Calculated properties

According to PET-MAD-S 1.6 (machine-learned potential), NaAuCdSiS2Se2 in P1 has a V/N of 24.4 Å³ per atom.

At the PBEsol level, In4P3Sb in Pmm2 shows a V/N of 27.5 Å³ per atom.

According to r²SCAN, Ca2LaNbO6 in I4/m has a V/N of 14.5 Å³ per atom.

At the CHGNet 0.3.0 (machine-learned potential) level, TeSe3O12 in P2 shows a V/N of 11.9 Å³ per atom.

At the HSE06 level, InFeF6 in P-1 shows a V/N of 15.0 Å³ per atom.

According to PBEsol, Sc2InAlN4 in Cmmm (-2% biaxial strain in the (100) plane) has a V/N of 10.5 Å³ per atom.

At the r²SCAN+rVV10 level, Ni2CuAl2 in P3m1 shows a V/N of 13.0 Å³ per atom.

At the PET-OMat-S (machine-learned potential) level, NbCu in P2/m shows a V/N of 15.1 Å³ per atom.